Computed values

PtAl2 (platinum dialuminide) [Fm-3m], rearranged defect that replaces one Al with C
functional: r2SCAN
remark: not checked against measurements
formation energy relative to that of off-center C on Al's site: -1.02 eV